Calculated properties

| formula | case | method | remark | segregation energy ΔE_seg from a bulk Ru substitutional site (negative if bound) [eV] |
|---|---|---|---|---|
| Ta at the (11-21)[1-100] symmetric tilt grain boundary in hcp Ru | substituting on the most compressed Ru site, one solute atom per 0.84 nm² | DFT-r2SCAN | this method missed its lab check | -0.09 |